Simulation summary

carborundum (SiC) in P3m1, no. 156, -2% biaxial strain in the (11-20) plane by MACE-MPA-0 (machine-learned potential) => elastic strain energy 14.29 meV/atom, average in-plane stress (tensile positive) -11.21 GPa
RuMnSi2 in P21, no. 4 by MACE-MPA-0 (machine-learned potential) => lowest zone-center optical phonon frequency (negative if imaginary) 157.6 1/cm